| formula | symmetry | system | theory | E_surf [J m-2] |
|---|---|---|---|---|
| CoFeTe2(100) | Imm2 | 3.9 Å film | SevenNet-l3i5 (machine-learned potential) | 0.20 |